{"compound": "non-crystalline In-Ga oxide of metal composition In:Ga = 2:1", "system": "In atom (bonded to 6 O; 3.06 Å from the defect) at interstitial H (charge -1; as a hydroxyl; nearest metals In at 2.4 Å, Ga at 2.4 Å, In at 2.6 Å, In at 2.6 Å and In at 3.1 Å)", "method": "r²SCAN", "remark": "not checked against measurements; a learned potential made the glass; metals trap two of the electrons, and in HSE06 such forms are almost never as stable as charge +1; includes a lasting rearrangement of the glass; without the cell's charged background, about 0.2 eV higher per unit of positive charge; with the core hole its sign may differ", "initial-state ΔBE(In 1s) vs. the In mean in the defect-free film [eV]": -0.21, "initial-state contribution to the In 1s binding energy shift, referenced to the same atom with no defect present [eV]": 0.07}